Mg2Y3Sn [No. 164], +2.4% (0001) biaxial strain by GGA-PBEsol => volume 26.8 A^3/atom
CeCoGeH [No. 129], -2.4% (110) biaxial strain by LDA => strain energy 10.78 meV per atom, average of the two in-plane principal stresses (tension taken as positive) -5.406 GPa
C3H2F6O4S2 [No. 4] by sX-LDA => computed band gap 7.05 eV
Pt5NiPd4 [P4/mmm] by GGA-PBEsol => near-Fermi-level density of states (DOS, window half-width ≈ 0.2 eV) 1.703 states/eV per atom, spin polarisation near the Fermi level -8.28 %, largest local spin magnetic moment μ_spin 0.684 μB